Calculated properties

monoclinic HfO2, Cu_i–Lu_Hf complex, energetically preferred configuration in each charge state
functional: r²SCAN
remark: not checked against measurements
relaxation volume (charge +1, Fermi level at the valence band top): 11.6 Å³
relaxation volume (charge +1, Fermi level at the conduction band bottom): 12.4 Å³

cubic Sc2O3, H_i–H_i complex, charge 0, C1 symmetry, local vibrational mode: the 3rd highest of 4, mainly a rattling of the whole H2 molecule
functional: HSE06 at r2SCAN's lattice
remark: the structure may be metastable in r2SCAN
harmonic wavenumber: 891 cm-1

VN (space group P-6m2), vacancy-assisted silicon migration, substituting for V, as a complex with a vacant V site
functional: RPBE on r2SCAN geometries
remark: not checked against measurements; a structure wasn't relaxed in its final electronic state
solute-vacancy binding energy (positive if they attract): 0.80 eV

Si(100)-2×1 saturated with coadsorbed OH and H (one pair per dimer, all OH on one side of the row), reaction O-H* + O-SiH(NMe2)2* → (O)2SiH(NMe2)* + HNMe2 (later ligand exchange; following O-H* + SiH(NMe2)3 → O-SiH(NMe2)2* + HNMe2; the grafted Si is bonded to one O of the surface), 1.18 nm² supercell
functional: r2SCAN+rVV10
remark: its k-points omit Γ, so the gap may be too wide
calculated gap of the thin slab with its surface states (before the step): 1.54 eV
calculated gap of the thin slab with its surface states (at the transition state): 1.50 eV

Pd2Si (space group P-62m), point defect Ru_Pd, most stable of the symmetry-inequivalent sites, chemical-potential limits from the pure elements or the onset of spontaneous vacancies, other compounds neglected
functional: RPBE on r2SCAN geometries
remark: not checked against measurements
solution energy (Pd-rich, Ru from bulk Ru): 0.73 eV
solution energy (Si-rich, Ru from bulk Ru): -0.27 eV

SiO2 α-cristobalite (101) with 4.9 Q3 silanols per nm², subsequently modified by adding 0.6 HCl per nm², recoil ejection of SiCl from the surface, SiCl launched as a whole with 41.5 eV along the outward normal, its Si having 3 bonds to surface O and lying 3.51 Å below the outermost atom, 1.63 nm² surface cell, T = 0 K, single trajectory
functional: r2SCAN molecular dynamics
magnetic moment within the SiCl's atomic spheres (at 4.82 fs): 0.00 μB
magnetic moment within the SiCl's atomic spheres (at 9.72 fs): 0.00 μB
magnetic moment within the SiCl's atomic spheres (at 14.73 fs): 0.25 μB
magnetic moment within the SiCl's atomic spheres (at 20.75 fs): 0.29 μB
magnetic moment within the SiCl's atomic spheres (at 26.05 fs): 0.05 μB
magnetic moment within the SiCl's atomic spheres (at 32.43 fs): 0.00 μB

zinc-blende ZnS (space group F-43m), vacancy of Zn, net spin 1 μB at charge +1 and 0 μB at charge 0
functional: r²SCAN
remark: the spin is unsure; one charge would lose its carrier to a band; such values missed their lab check
effective phonon energy (charge +1, along the +1/0 configuration coordinate): 13 meV
relaxation energy (charge 0, from the geometry of charge +1): 0.16 eV
Huang Rhys factor (charge 0, from the geometry of charge +1): 6.5
effective phonon energy (charge 0, along the +1/0 configuration coordinate): 18 meV
emission width at 0 K (electron capture at charge +1): 0.17 eV

aqueous-phase reaction of H2O with GeH2(GeH3)-GeH3 (Ge cluster model) that breaks the Ge-Ge bond, 2 additional explicit water molecules, pure water, direct pathway without an adduct
functional: PBE0-D3(BJ)/SMD//B3LYP-D4
remark: this method missed its lab check; ωB97M-V's barriers for Ge and SiGe are far above those from measured etch rates
Gibbs energy barrier at 25 °C (largest rise from the reactants or any minimum reached first): 174.6 kJ/mol
log10 of the Eyring rate per bond in s⁻¹ (25 °C, in pure water): -17.8

reorganized amorphous Si3N4 network with fluorine and NH present, one impact of a neutral 50 eV Ar atom, angle of incidence 30° (normal = 0°), 1.59 Å from H 1.0 Å below the top and 1.66 Å from N 1.8 Å below the top, 0 K
functional: RPBE molecular dynamics
remark: not checked against measurements; one trajectory, not a mean; a learned potential made the glass
kinetic energy of the reflected Ar: 2.37 eV
share of its energy that the reflected Ar keeps: 4.7 %

a Si dangling bond (backed by two Si and one O) with added Cl near the interface of SiO2 on Si(001), 1.3 Å into the Si from interface 1
functional: r²SCAN
remark: one site in one model; shallow levels aren't counted; a lower structure may be missing
stable charge across the gap of Si: 0.00 e

ZnO(10-10) (wurtzite), hydroxylated, with 3.0 terminal OH/nm², 3.0 bridging OH/nm² and 3.0 H2O/nm², C atom (in C2H6Ga; bonded to 3 H and Ga; one of 2 alike) of the adsorbed product of the step O-H* + GaMe3 → O-GaMe2* + CH4, 0.75 nm⁻² coverage
functional: r2SCAN+rVV10
remark: the product may have lower forms
bond length C-H: 1.09 Å
bond length C-Ga: 1.95 Å
height above the adsorbate-free surface's top heavy atom: 1.9 Å

H-covered AlN(0001), reaction H* + H* → H2(g) (recombinative desorption) at two neighbouring top atoms (Al-H and Al-H), 0.75 ML H (per top-layer atom), cell area 1.00 nm²
functional: r2SCAN+rVV10
zero-point correction to the activation barrier: -0.04 eV
zero-point correction to the reaction energy (to the separated products): -0.15 eV

O-atom transfer IrCl(CO)3(g) + N2O(g) → IrOCl(CO)3(g) + N2(g)
functional: transition-state theory with Eckart tunneling on r2SCAN-D4//ωB97X-D3(BJ)
remark: the same calculation in ωB97M-V missed its lab check on rates; part of the path wasn't followed, so the barrier may be higher; a far lower saddle may exist
log10 of the rate constant in cm³ molecule⁻¹ s⁻¹ (100 °C, high-pressure limit): -38.9
log10 of the rate constant in cm³ molecule⁻¹ s⁻¹ (200 °C, high-pressure limit): -33.3
log10 of the rate constant in cm³ molecule⁻¹ s⁻¹ (300 °C, high-pressure limit): -29.7
log10 of the rate constant in cm³ molecule⁻¹ s⁻¹ (400 °C, high-pressure limit): -27.2

N2H4* dissociation to NH2NH* + H* on F/Ru(0001) with 11.8 F atoms/nm², surface cell area 1.02 nm²
functional: RPBE//rev-vdW-DF2
remark: the barrier may be too high, as the path starts above the reactants' lowest state; any barrier to entering the layer is left out
energy of the transition state relative to the gas-phase reactant: 0.56 eV

amorphous InGaZnO4, Zn atom (bonded to 4 O; 2.84 Å from the defect) at an O vacancy holding one H (charge -1; as H on metal; the missing O was bonded to 1 In, 1 Ga and 1 Zn; nearest metals Zn at 1.7 Å, In at 1.9 Å, Ga at 2.3 Å, Ga at 2.6 Å and Ga at 3.1 Å)
functional: r²SCAN
remark: not checked against measurements; a learned potential made the glass; it may ionize in a larger cell; metals trap two of the electrons, and in HSE06 such forms are almost never as stable as charge +1; without the cell's charged background, about 0.2 eV higher per unit of positive charge; with the core hole its sign may differ
initial-state Zn 1s binding-energy shift (relative to its element's mean in the defect-free film): -0.21 eV
initial-state Zn 1s binding-energy shift (relative to the same atom without the defect): 0.29 eV

the reaction CH3CH2OH* → CH2CH2OH* + H* on Rh(111) precovered with 3.0 CH2CHCH2 per nm², 1.01 nm² cell
functional: r2SCAN+rVV10//rev-vdW-DF2
remark: the same calculation in rev-vdW-DF2 missed its lab check on clean surfaces' barriers; any barrier to entering the layer is left out; the slab's lower magnetic state isn't used
energy of the transition state relative to the gas-phase reactant: 0.04 eV

non-crystalline In–Ga–Zn oxide with [In]:[Ga]:[Zn] = 1:4:1, Ga atom (neighbours O at 1.80, 1.84, 1.88 and 1.90 Å; nearest metal Ga at 2.87 Å; 1.88 Å from the defect) at an O vacancy (charge +2; the missing O was bonded to 2 Ga and 1 Zn; nearest metals Ga at 1.9 Å, Zn at 2.1 Å, Ga at 2.6 Å, Ga at 3.4 Å and Ga at 3.4 Å)
functional: LAK on r2SCAN geometries
remark: such values missed their lab check; a learned potential made the glass; includes a lasting rearrangement of the glass
quadrupole coupling C_Q of ⁷¹Ga: 27.4 MHz
field-gradient asymmetry η: 0.44

homoepitaxial Mo adatom at a close-packed step of Mo(110), Ni solute atoms sitting in every other site of the step edge
functional: transition-state theory on RPBE with PBEsol's prefactor
remark: the same calculation in r2SCAN+rVV10 missed its lab check on barriers; the adatom is metastable, as it's lower once it enters or rearranges the surface; the added element's arrangement is assumed; the prefactor is assumed, and may be tenfold off
rate per path of descending the step by exchange (25 °C): 1.5e+06 s⁻¹
rate per path of descending the step by exchange (100 °C): 2.6e+07 s⁻¹
rate per path of descending the step by exchange (250 °C): 6.6e+08 s⁻¹
rate per path of descending the step by exchange (400 °C): 4e+09 s⁻¹

Ti(CH3)Cl3 adsorbed on Al-terminated Al3Ti(110) precovered with 10.0 Cl per nm², surface cell area 1.4 nm²
functional: RPBE//rev-vdW-DF2
remark: the same calculation in rev-vdW-DF2 missed its lab check on clean surfaces; the surface itself rearranges; an adsorbed state may be short-lived; the layer has a lower arrangement that the search missed; may include a further rebuilding of the surface; the clean surface was searched harder than the layer; it binds differently on the clean surface
change in adsorption energy from the clean surface (positive if weaker): 1.19 eV

gas-phase reaction Ru(C2H5)Cp(CO)2 + Si(OH)(OSiH3)3 → Ru(OSi(OSiH3)3)Cp(CO)2 + C2H6, second reactant: a molecular model of a lone silanol; surface modeled: silica
functional: ωB97X-D3(BJ)
Ru-O distance (new bond in the first product): 2.06 Å
Ru-O Mayer bond order (new bond in the first product): 0.58
Hirshfeld charge on the Ru in the first product: 0.40 e
H-C distance (new bond in the second product): 1.10 Å
H-C Mayer bond order (new bond in the second product): 0.98

CO adsorbed on Ir(100), surface cell area 1.19 nm²
functional: r2SCAN+rVV10//rev-vdW-DF2
remark: the surface itself rearranges; a forced packing, past saturation
mean adsorption energy per adsorbate (negative if bound) (18.5 per nm²): -0.91 eV

sapphire (Al2O3), O_i–Hf_Al complex, q = -1
functional: r²SCAN
remark: such values missed their lab check
initial-state O 1s binding-energy shift from the perfect crystal (one atom 2.8 Å from the defect's centre, the highest in value of 4 sorts there): -0.01 eV
initial-state O 1s binding-energy shift from the perfect crystal (one atom 2.9 Å from the defect's centre, the lower in value of 2 sorts there): -0.39 eV
initial-state O 1s binding-energy shift from the perfect crystal (one atom 2.9 Å from the defect's centre, the higher in value of 2 sorts there): -0.19 eV
initial-state O 1s binding-energy shift from the perfect crystal (mean over 2 atoms 3.2 Å from the defect's centre): -0.26 eV
initial-state O 1s binding-energy shift from the perfect crystal (one atom 3.9 Å from the defect's centre): -0.76 eV
initial-state O 1s binding-energy shift from the perfect crystal (one atom 4.5 Å from the defect's centre): -0.64 eV

3C-SiC, point defect Al_C, q = +1, 2 unpaired spins
functional: HSE06 (partly with r2SCAN force constants) + T-matrix
remark: not checked against measurements; the defect's scattering is probably a little low; a charged defect's resonance can depend on the cell's size; leaves out scattering by the defect's spin or reorientation; rough, as its electronic state depends on the k-points
lowest resonant phonon-scattering frequency (sharp or broad, from the scattering phase shifts): 4.8 THz

thermal ALD of CuAl2 on Al/Cu-terminated θ-CuAl2(101) from [Cu(Me-amd)]2, then Al(CH3)3, then H2, doses: 10 Pa for 2 s then 100 Pa for 10 s then 100 Pa for 10 s, with 5 s purges, Me-amd: N,N'-dimethylacetamidinate
functional: a mean-field microkinetic model on RPBE//rev-vdW-DF2 (worse than guessing on published processes)
remark: this model missed its lab check; growth from the precursor alone may be false; the precursor already loosens a ligand as it lands; the model has no sink for the precursor's carbon, so any that stays limits growth; saturation is unsure, as dense layers rebuild the surface; unlimited, CVD-like growth from an endless supply of gas, off the film's composition, with solid C favoured; the amount may depend on the film's assumed reach; the co-reactant alone keeps depositing its own metal
net Al growth per cycle (400 °C): 97 atoms/nm²
net Cu growth per cycle (400 °C): 110 atoms/nm²